DFT results

Compound, Space group, Case, Method, Remark, Result
BaRuZnGe2, I-4m2, -, r²SCAN, -, phonon-limited basal-plane resistivity at 300 K 28.81 uOhm cm; phonon-limited resistivity along the c axis at 300 K 186.5 uOhm cm; electron-phonon interaction constant lambda 0.530; electron mean free path at 300 K 4.298 nm
Sn₂GeSi, No. 156, "(112̄0) biaxial strain, ε = +1.5%", r²SCAN, -, strain along the (112̄0) plane normal -1.065 %
CuAgBr2Cl2, C2, -, rev-vdW-DF2, not the ground state; doubtful: it includes the strain energy of another functional's geometry, formation energy from the elements -0.52 eV per atom
hexagonal close-packed iridium, -, -, vdW-DF-C09, doubtful: it includes the strain energy of another functional's geometry, structural energy difference ΔE relative to the fcc phase 76.21 meV per atom
Pb2Sn2S3Se, R-3m, "-4.5% uniaxial strain along [0001], other dimensions held", r²SCAN, -, average nearest-neighbor distance 2.910 angstrom; d_min(Se–first shell) 2.958 angstrom; maximum distance from Se to its first-shell neighbors 2.958 angstrom
Cu₂Al₂S₃Te, No. 5, "(100) biaxial strain, ε = +2.25%", GGA-PBEsol, -, energy difference ΔE with respect to the unstrained lattice 5.173 meV per atom; mean biaxial stress (tension positive) 1.810 GPa
GaAl₂Sb₃ (gallium aluminum antimonide), No. 20, -, GGA-PBEsol, -, formation energy from the elements -0.12 eV per atom
WZr₂TiN₄ (tungsten zirconium titanium nitride), No. 25, -, SevenNet-l3i5 (machine-learned potential), -, compression modulus 277 GPa
Ta2CSn, R-3m, -, vdW-DF2, -, average volume per atom 17.1 Å³/atom
In-Tl compound InTl₂, No. 139, -, vdW-DF-cx, -, DOS near EF (about ±0.2 eV) 0.455 states/eV per atom; Fermi velocity averaged over the Fermi surface 9.531 10⁵ m/s
TaNbAsP, Pc, +1.5% biaxial strain in the (010) plane, GGA-PBEsol, -, lowest zone-center optical phonon frequency (negative if imaginary) 114.5 cm⁻¹
Ga₄AlAsSb₄, No. 160, -, SevenNet-0 (machine-learned potential), -, lowest zone-center optical phonon frequency (negative if imaginary) 30.15 cm⁻¹
NiBiSe, Pmn21, -, rVV10, -, DOS near EF (about ±0.4 eV) 0.589 states/eV per atom
CoTe5, P2/m, at 2 GPa, PET-OMat-S (machine-learned potential), doubtful; without LO-TO splitting, maximum zone-center phonon frequency (no LO-TO splitting) 222 cm⁻¹
MgHgTe₂ (magnesium mercury telluride), No. 12, -, GGA-PBEsol, -, compression modulus 22 GPa
ScNbO4, P21/c, -, r²SCAN, -, average volume per atom 11.9 Å³/atom
Mg₂HgZnS₄ (magnesium mercury zinc sulfide), No. 156, -, r²SCAN, without LO-TO splitting, maximum zone-center phonon frequency (no LO-TO splitting) 385 cm⁻¹
Al₂NP, No. 156, "(112̄0) biaxial strain, ε = +1.6%", GGA-PBEsol, -, lowest zone-center optical phonon frequency (negative if imaginary) 146.9 cm⁻¹
W-Hg compound W₈Hg, No. 139, -, r²SCAN, -, lowest zone-center optical phonon frequency (negative if imaginary) 64.47 cm⁻¹
VGaFe2, P4/mmm, -, r2SCAN-L, -, DOS near EF (about ±0.2 eV) 0.196 states/eV per atom; Fermi velocity averaged over the Fermi surface 2.253 10⁵ m/s
Cs2NaAlBrF5, I4mm, -, RS-DDH, -, calculated bandgap energy 7.85 eV
Sc₅Ga₃N₈ (scandium gallium nitride), No. 47, cell parameters taken from Sc₅In₃N₈, r²SCAN, -, calculated minimum direct energy gap 1.176 eV
Ta₃Mo₃Sb₂ (tantalum molybdenum antimonide), No. 155, -, TM, -, average volume per atom 17.1 Å³/atom
ScIr2Ga2, I4/mmm, -, GGA-PBEsol, -, density ρ 11.32 g cm⁻³; average nearest-neighbor distance 2.541 angstrom; lattice parameter a 4.130 angstrom; c lattice constant 9.785 angstrom; Sc-site bond length averaged over the 16 nearest neighbours 3.175 angstrom